First-principles data

We ran HSE06 hybrid DFT on a nitrogen dopant on a tellurium site in Al2TeSe2 [#109] and found that its (0/-) CTL above the VBM is 1.09 eV and its (0/-) CTL below the CBM is 2.19 eV.